First-principles data

At the PBE level, NiAs-type PtSn in P63/mmc shows a density of states N(E) averaged over approximately EF ± 0.2 eV of 0.392 states/eV per atom and a mean Fermi velocity ⟨vF⟩ of 9.238 10⁵ m/s.

According to r2SCAN, alpha-Ti in P63/mmc has a density of states N(E) averaged over approximately EF ± 0.2 eV of 0.899 states/eV per atom and a mean Fermi velocity ⟨vF⟩ of 3.169 10⁵ m/s.

At the r2SCAN+rVV10 level, TiMo2NiSi4 in Pm (-3% uniaxial strain along [100], other dimensions held) shows a density of states N(E) averaged over approximately EF ± 0.2 eV of 0.442 states/eV per atom.

According to PBE, TiZr2Hf2N5 in R-3m, rhombohedral ((0001) plane strained biaxially by +1%) has a density of states N(E) averaged over approximately EF ± 0.2 eV of 0.376 states/eV per atom, an energy relative to the unstrained structure of 3.371 meV per atom and a mean in-plane stress σ∥ (positive = tensile) of 4.423 GPa.

At the optB88-vdW level, Fe2LaBaO6 in Fm-3m, cubic (alternating spin-up and spin-down (111) planes) shows a density of states N(E) averaged over approximately EF ± 0.2 eV of 0.295 states/eV per atom and a largest atomic spin magnetic moment of 3.154 μB.

At the PBEsol level, ordered Hf0.5Ti0.5N in R3m, rhombohedral shows a density of states N(E) averaged over approximately EF ± 0.2 eV of 0.381 states/eV per atom, a mean Fermi velocity ⟨vF⟩ of 4.786 10⁵ m/s, an intraband plasma frequency ωp (isotropic average) of 4.508 eV, an unscreened plasma energy in the basal plane of 4.526 eV, a bare c-axis plasma frequency ωp,c of 4.471 eV and a ⟨ρλ⟩ (orientational average) of 12.84 10⁻¹⁶ Ω m².

According to PBEsol, TiBiO3 in Pm-3m, cubic has a density of states N(E) averaged over approximately EF ± 0.2 eV of 0.451 states/eV per atom, a shear modulus (VRH average) of 50.58 GPa, an isotropic Young's modulus in the Voigt–Reuss–Hill (VRH) scheme of 139.6 GPa, a stiffness matrix element C11 of 311.7 GPa, a stiffness matrix element C12 of 135.2 GPa and a stiffness matrix element C44 of 34.23 GPa.

According to PBEsol, NiIrSi2 in Pmm2, orthorhombic ((001) plane strained biaxially by +1%) has a density of states N(E) averaged over approximately EF ± 0.2 eV of 0.291 states/eV per atom, a mean Fermi velocity ⟨vF⟩ of 5.372 10⁵ m/s, an energy relative to the unstrained structure of 2.539 meV per atom and a mean in-plane stress σ∥ (positive = tensile) of 3.464 GPa.

According to PBE, Fe2MgB2 in I4/mmm, tetragonal (lattice parameters set to LuFe2B2 values) has a density of states N(E) averaged over approximately EF ± 0.2 eV of 0.455 states/eV per atom, a spin polarization around the Fermi energy of -1.56 % and a largest atomic spin magnetic moment of 1.539 μB.

According to PBEsol, Ga2NbTi in Pmmm, orthorhombic ((001) plane strained biaxially by -1.5%) has a density of states N(E) averaged over approximately EF ± 0.2 eV of 0.484 states/eV per atom, a mean Fermi velocity ⟨vF⟩ of 4.845 10⁵ m/s and an energy relative to the unstrained structure of 6.657 meV per atom.

At the r2SCAN level, Pb2SrBaO6 in P4/mmm, tetragonal (remark: doubtful) shows a density of states N(E) averaged over approximately EF ± 0.2 eV of 0.067 states/eV per atom.

At the TPSS level, CsCl-type AgLi shows a density of states N(E) averaged over approximately EF ± 0.2 eV of 0.297 states/eV per atom and a mean Fermi velocity ⟨vF⟩ of 10.13 10⁵ m/s.

At the PBEsol level, RuZrB in P-62m, hexagonal shows a density of states N(E) averaged over approximately EF ± 0.2 eV of 0.264 states/eV per atom.

According to PBEsol, BiNd2O2 in I4/mmm, tetragonal ((001) plane strained biaxially by -1%) has a density of states N(E) averaged over approximately EF ± 0.2 eV of 2.252 states/eV per atom, a spin polarization around the Fermi energy of 93.70 %, a largest atomic spin magnetic moment of 2.895 μB, an energy relative to the unstrained structure of 2.201 meV per atom and a mean in-plane stress σ∥ (positive = tensile) of -1.457 GPa.

According to LDA, Nb2CoAlS2 in Pm (-0.5% uniaxial strain along [100]) has a density of states N(E) averaged over approximately EF ± 0.2 eV of 0.386 states/eV per atom.

At the PBE level, Pt2CoFe in Fm-3m, cubic (remark: not the ground state) shows a density of states N(E) averaged over approximately EF ± 0.2 eV of 1.319 states/eV per atom, a mean Fermi velocity ⟨vF⟩ of 2.657 10⁵ m/s, a spin polarization around the Fermi energy of -80.38 % and a largest atomic spin magnetic moment of 2.988 μB.